First-principles data

r2SCAN+rVV10 predicts that a Zr atom (bonded to 4 N, and to O of the surface) of intact adsorbed Zr(NEtMe)4 on hydroxylated alpha-phase Al2O3 (0001) with 15.3 × 10¹⁴ bridging OH groups per cm² (adsorbed at an areal density of 0.73/nm²) has a shortest bond length Zr-N of 2.08 Å, a longest bond length Zr-N of 2.13 Å, a bond length Zr-O (to the surface) of 2.70 Å and a height above the adsorbate-free surface's top heavy atom of 2.8 Å.
HSE06 ΔSCF on r2SCAN geometries predicts that an O atom (neighbours Ga at 1.83 Å (which has 4 O), Ga at 1.85 Å (4 O), In at 2.30 Å (3 O); 2.96 Å from the defect) at an O vacancy holding one H (charge -1; as H on metal; the missing O was bonded to 2 In and 1 Zn; nearest metals In at 1.9 Å, In at 2.0 Å, In at 2.6 Å, Ga at 3.2 Å and Ga at 3.3 Å) in melt-quenched amorphous InGaZnO4 (quench rate 270 K/ps) (remark: not checked against measurements; a learned potential made the glass; metals trap two of the electrons, and in HSE06 such forms are almost never as stable as charge +1; includes a lasting rearrangement of the glass; without the cell's charged background, about 0.2 eV higher per unit of positive charge) has a core-level O 1s binding-energy shift (relative to its element's mean in the defect-free film) of 0.28 eV.
r2SCAN+rVV10 predicts that (benzene)(1,3-cyclohexadiene)ruthenium adsorbed on α-cristobalite SiO2(101) with 4.9 single silanols per nm² (molecular adsorbate, areal density 0.61 nm⁻²) has a shortest nonbonded distance from adsorbate Ru to surface H of 2.59 Å and a largest change in Ru-C bond length on adsorption of 0.054 Å.
r2SCAN + a Boltzmann size-effect model predicts that Cu3Al (space group Pmmn) ((100) top surface, current along [001], single crystal with fully diffuse surfaces, with the a axis shorter than b) (remark: not checked against measurements; its bulk resistivity comes from a calculation that missed its lab check) has a square-wire resistivity at 295 K (5 nm wide) of 21.5 μΩ cm, a square-wire resistivity at 295 K (10 nm wide) of 13.7 μΩ cm and a square-wire resistivity at 295 K (20 nm wide) of 9.46 μΩ cm.